Calculated properties

compound & space group & case & theory & remark & result \\
\hline
LiInMo3O8 & P3m1 & Li on In's site & DD-RSH-CAM & further charges may be stable & transition level ε(-1/-2) measured from the VBM 1.24 eV; transition level ε(-1/-2) measured down from the CBM 1.90 eV \\
MgCd₂Se₂S & Cmc2₁, no. 36 & nitrogen replacing sulfur & DFT-HSE06 & further charges may be stable & transition level ε(0/-1) measured from the VBM 0.44 eV; transition level ε(0/-1) measured down from the CBM 2.03 eV \\
GeSiS3 & P21/c & S vacancy, site 4e at 0.51 0.74 0.8 & r2SCAN+rVV10 with HSE06 band edges & further charges may be stable & transition level ε(+2/0) measured from the VBM 1.05 eV; transition level ε(+2/0) measured down from the CBM 1.85 eV; transition level ε(0/-2) measured from the VBM 2.19 eV; transition level ε(0/-2) measured down from the CBM 0.71 eV \\
ZnTe (zinc telluride) & P6₃mc, no. 186 & zinc on the tellurium site, Wyck. 2b, frac. coords. 1/3 2/3 0.22 & DFT-HSE06 & - & transition level ε(-1/-2) measured from the VBM 1.96 eV; transition level ε(-1/-2) measured down from the CBM 0.37 eV \\
ZnInGaO₄ (indium gallium zinc oxide) & R3m, no. 160 & lithium replacing gallium & r2SCAN with HSE06 band edges & - & transition level ε(-1/-2) measured from the VBM 1.79 eV; transition level ε(-1/-2) measured down from the CBM 1.22 eV \\
tetragonal double perovskite Sr₂GaSbO₆ & - & tungsten replacing antimony & r2SCAN with HSE06 band edges & - & transition level ε(+1/0) measured from the VBM 3.22 eV; transition level ε(+1/0) measured down from the CBM 0.01 eV \\
Ga3AlP4 & I-42m & Si on Al's site & r2SCAN with HSE06 band edges & - & transition level ε(+1/0) measured from the VBM 2.24 eV; transition level ε(+1/0) measured down from the CBM 0.04 eV \\
Ca₂Al₂Sn₂O₉ & Pbcn, no. 60 & lanthanum replacing calcium & DFT-HSE06 & further charges may be stable & transition level ε(+1/0) measured from the VBM 4.78 eV; transition level ε(+1/0) measured down from the CBM 0.06 eV \\